First-principles data

ScN in Fm-3m, No. 225, cleavage along the (110) plane, cleaved between atomic layers 1.59 Å apart, each surface terminated by both Sc and N / r2SCAN+rVV10 on r2SCAN geometries (remark: not checked against measurements) / relaxed work of separation (both faces together, in the 1×1 cell) 6.40 J/m² / rigid work of separation (both faces together, unrelaxed) 7.15 J/m² / peak traction (in rigid separation, estimated at r2SCAN's peak opening) 43.4 GPa
AlN in P63mc, cleavage on the (10-11) plane, wurtzite structure, cut between atomic planes 0.39 Å apart, with Al outermost on both sides / r2SCAN (remark: not checked against measurements; may depend on the slab's thickness) / relaxed work of separation (both faces together, in the 1×1 cell) 6.90 J/m² / rigid work of separation (both faces together, unrelaxed) 8.69 J/m² / rigid work of separation per broken bond 3.17 eV
BP in F-43m, No. 216, cleavage along the (100) plane, cleavage between adjacent P and B planes spaced 1.13 Å apart / r2SCAN+rVV10 on r2SCAN geometries (remark: not checked against measurements; may depend on the slab's thickness) / relaxed work of separation (both faces together, in the 1×1 cell) 7.79 J/m² / rigid work of separation (both faces together, unrelaxed) 8.20 J/m²
SnO<sub>2</sub> in P4<sub>2</sub>/mnm, No. 136, cleavage along the (100) plane, rutile structure, cleaved between atomic layers 0.53 Å apart, both surfaces O-terminated / r2SCAN+rVV10 on r2SCAN geometries (remark: not checked against measurements) / relaxed work of separation (both faces together, in the 1×1 cell) 3.35 J/m² / rigid work of separation (both faces together, unrelaxed) 3.96 J/m² / peak traction (in rigid separation, estimated at r2SCAN's peak opening) 28.9 GPa